DFT results

[mBEEF] Rb2WClI2Br3 (Fmm2) (remark: doubtful: the cell and its end members may not have kept one structure): enthalpy of mixing ΔH_mix from the I4mm end members Rb2WClBr5 and Rb2WClI5 = 2.979 meV atom⁻¹